Sn$_{2}$CuZnP$_{3}$Sb [P1] by PET-OMAD-S (machine-learned potential) → bulk modulus 67 GPa
Al$_{5}$N$_{3}$P$_{2}$ [R$\bar{3}$m] by PBEsol → bulk modulus 169 GPa
ZrAuAl [F-43m] by PET-MAD-S 1.6 (machine-learned potential) → bulk modulus 126 GPa
Y3GaN [Pm-3m] by LDA → bulk modulus 103 GPa
RuIrO$_{4}$ [P$\bar{4}$2$_{1}$m], 2 + 2 superlattice by PBEsol → bulk modulus 293 GPa
BeSiP2 [I-42d] by PBEsol → bulk modulus 98 GPa
Zn$_{2}$Cu$_{2}$ZrSr [P$\bar{3}$m1] by HSE06 → bulk modulus 60 GPa
Pt$_{2}$Nb [I4/mmm] by PBEsol → bulk modulus 263 GPa
AuSr$_{3}$N [Pm$\bar{3}$m] by HSE06 → bulk modulus 43 GPa
AuY$_{4}$La [P4/mmm] by HSE06 (remark: doubtful: it relaxed to a cell whose proportions differ from the given one's by over 8%) → bulk modulus 43 GPa
SnBaTe$_{2}$ [R$\bar{3}$m] by PET-MAD-S 1.6 (machine-learned potential) → bulk modulus 35 GPa
Al$_{6}$GaP$_{7}$ [R3m] by PET-OMat-S (machine-learned potential) → bulk modulus 81 GPa
BiAlSe$_{2}$ [C2/c] by PBEsol → bulk modulus 63 GPa
Al$_{2}$AgS$_{3}$I [Cm] by PBEsol → bulk modulus 41 GPa
Mg$_{7}$S$_{3}$Te$_{4}$ [Imm2] by MACE-MPA-0 (machine-learned potential) → bulk modulus 43 GPa
VReB$_{2}$ [Amm2] by HSE06 → bulk modulus 354 GPa